Simulation summary

Co2NbZn [Fm-3m, No. 225], under biaxial strain of -1.2% in the (001) plane | PBEsol | lowest optical phonon frequency at Γ (imaginary shown as negative): 195.2 cm^-1
Pt3Pd [I4/mmm], +1.5% biaxial strain in the (001) plane | PBEsol | volume: 15.0 Å³ per atom
Nb3SeTe8 [C2/m, No. 12] | r²SCAN+D3(BJ) (remark: without LO-TO splitting) | top zone-centre optical mode: 241 cm^-1
ordered Hg0.5Zn0.5Se [Cm, No. 8] | GW (G0W0 from HSE06) | calculated bandgap energy: 1.06 eV
Fe3Ge2Pb [P-6m2, No. 187], constrained to the Fe3Sn2Pb lattice | BEEF-vdW | electronic DOS in a window of about ±0.2 eV centered on the Fermi energy: 0.608 states/eV per atom | spin polarisation in the vicinity of the Fermi level: -14.39 % | largest local spin magnetic moment μ_spin: 2.525 μB
tetragonal diiron boride | HSE03 | net spin moment: 1.78 Bohr magnetons per atom; vs experimental value: saturation moment per atom = 1.28 μB (Al2Cu type, bulk magnetic measurements)
AgGeInSe4 [I-4, No. 82] | DD-r²SCANH | calculated smallest direct gap: 2.139 eV
CdHgSTe [Pmm2, No. 25] | PET-OMAD-S (machine-learned potential) | lowest optical phonon frequency at Γ (imaginary shown as negative): 12.55 cm^-1